Simulation summary

formula, symmetry, case, functional, remark, result
IrSi2, "Pnnm, No. 58", -, WC, -, N(E) within ~0.2 eV of EF 0.334 states/eV per atom
PbBeSb2, "I-42d, No. 122", +2% biaxial strain in the (100) plane, AM05, -, N(E) within ~0.2 eV of EF 0.149 states/eV per atom; strain energy per atom 4.544 meV per atom; direction-averaged in-plane stress σip (positive for tension) 1.258 GPa
Ti3TaCN, "Cm, No. 8", -, HSEsol+SOC, -, N(E) within ~0.2 eV of EF 0.533 states/eV per atom
Sc2PBi, "P6_3/mmc, No. 194", at 0.5 GPa, DFT-r2SCAN, -, N(E) within ~0.2 eV of EF 0.433 states/eV per atom
Bi3Sn4Cs, "P4/mmm, No. 123", -, TASK, -, N(E) within ~0.2 eV of EF 0.385 states/eV per atom
Ir2Si, "P-62m, No. 189", on the lattice of Pt2Si, MS2, -, N(E) within ~0.2 eV of EF 1.128 states/eV per atom
NiTiZr2Si4, "Pm, No. 6", -, DFT-PBEsol, -, N(E) within ~0.2 eV of EF 0.488 states/eV per atom; polycrystalline shear modulus in the Voigt-Reuss-Hill approximation 37.38 GPa; Hill-averaged Young's modulus 103.2 GPa; isotropic Poisson ratio (VRH) 0.380; polycrystalline longitudinal sound velocity 5.933 km/s; transverse elastic wave velocity in the polycrystal 2.607 km/s
In3AlTe6, R3, -, DFT (LDA), -, N(E) within ~0.2 eV of EF 0.115 states/eV per atom
Pt5PdCo2, "I4/mmm, No. 139", -1.2% uniaxial strain along [001], HISS, -, N(E) within ~0.2 eV of EF 0.446 states/eV per atom; electron spin polarization in an energy window around EF -22.47 %; max. atomic spin moment ms 2.570 Bohr magnetons; uniaxial stress σ (positive in tension) -1.777 GPa
Y3Fe2In, P4/mmm, -, DFT-r2SCAN, doubtful: it relaxed to a cell whose proportions differ from the given one's by over 8%, N(E) within ~0.2 eV of EF 0.646 states/eV per atom; electron spin polarization in an energy window around EF -18.50 %; max. atomic spin moment ms 2.822 Bohr magnetons
CuRhZn2, "P4mm, No. 99", -, DFT-r2SCAN, -, "N(E) within ~0.2 eV of EF 0.390 states/eV per atom; mean Fermi velocity ⟨vF⟩ 5.733 10⁵ m/s; Drude plasma energy ħω_p averaged over directions 5.666 eV; ħω_p,ab 5.660 eV; intraband plasma frequency ωp (E ∥ c) 5.679 eV; direction-averaged ρλ 10.81 10⁻¹⁶ Ω m²"
W5Ta3, "Im-3m, No. 229", -, DFT-r2SCAN, -, N(E) within ~0.2 eV of EF 0.507 states/eV per atom; polycrystalline shear modulus in the Voigt-Reuss-Hill approximation 96.30 GPa; Hill-averaged Young's modulus 258.7 GPa; C11 429.1 GPa; C12 197.9 GPa; C44 85.20 GPa
Al2Zn2Ca, "I4/mmm, No. 139", -, DFT (LDA), -, N(E) within ~0.2 eV of EF 0.353 states/eV per atom
Pd3Sr2Ge, "R-3m, No. 166", -, DFT-r2SCAN, -, "N(E) within ~0.2 eV of EF 0.417 states/eV per atom; Drude plasma energy ħω_p averaged over directions 4.243 eV; ħω_p,ab 3.548 eV; intraband plasma frequency ωp (E ∥ c) 5.370 eV; direction-averaged ρλ 17.36 10⁻¹⁶ Ω m²; in-plane ρλ product 23.44 10⁻¹⁶ Ω m²"
TiNiCuSi2, I-4m2, -, DFT-PBEsol, -, N(E) within ~0.2 eV of EF 0.379 states/eV per atom; polycrystalline shear modulus in the Voigt-Reuss-Hill approximation 68.17 GPa; Hill-averaged Young's modulus 180.3 GPa; C11 210.4 GPa; C12 137.6 GPa; C13 138.0 GPa
Pd3PtGe2Si2, "Amm2, No. 38", on the lattice of PtNi3Ge2Si2, DFT (LDA), -, N(E) within ~0.2 eV of EF 0.197 states/eV per atom